{"compound": "Pt3AgCu2Al2", "space_group": "Pmmm, no. 47", "method": "r²SCAN", "density of states within about 0.2 eV of the Fermi level [states/eV per atom]": 0.227, "shear modulus (Hill average) [GPa]": 75.80, "Young's modulus (Hill average) [GPa]": 200.5, "Poisson's ratio (Hill average)": 0.323, "longitudinal speed of sound in a polycrystal [km/s]": 4.735, "transverse speed of sound in a polycrystal [km/s]": 2.423}
{"compound": "ordered CoSi0.5Ge0.5", "space_group": "Cm, no. 8", "system": "uniaxial strain ε = -0.8% along [001]", "method": "GGA-PBEsol", "density of states within about 0.2 eV of the Fermi level [states/eV per atom]": 0.550, "energy relative to the unstrained cell [meV/atom]": 0.806, "uniaxial stress, positive in tension [GPa]": -2.561}
{"compound": "CaIn3", "space_group": "Pm-3m, no. 221", "system": "lattice fixed to that of CaPb3", "method": "MS2", "remark": "doubtful", "density of states within about 0.2 eV of the Fermi level [states/eV per atom]": 0.572, "mean Fermi velocity [10⁵ m/s]": 8.014}
{"compound": "MgZr3As", "space_group": "Pm-3m", "method": "SCAN", "density of states within about 0.2 eV of the Fermi level [states/eV per atom]": 0.709}
{"compound": "Ag4CuNiSn2", "space_group": "Pm, no. 6", "system": "uniaxial strain ε = +1% along [100]", "method": "r²SCAN", "density of states within about 0.2 eV of the Fermi level [states/eV per atom]": 0.335}
{"compound": "Ir3Te2", "space_group": "R32, no. 155", "system": "lattice fixed to that of Pt3Te2", "method": "GGA-PBEsol", "density of states within about 0.2 eV of the Fermi level [states/eV per atom]": 0.799}
{"compound": "Ca4Zn2Al", "space_group": "R-3m, no. 166", "method": "mBEEF", "density of states within about 0.2 eV of the Fermi level [states/eV per atom]": 0.700}
{"compound": "NiAs-type IrSn", "system": "under biaxial strain of -0.75% in the (11-20) plane", "method": "BEEF-vdW", "density of states within about 0.2 eV of the Fermi level [states/eV per atom]": 0.418, "mean Fermi velocity [10⁵ m/s]": 7.304, "energy relative to the unstrained cell [meV/atom]": 1.485, "mean in-plane stress, positive in tension [GPa]": -1.465}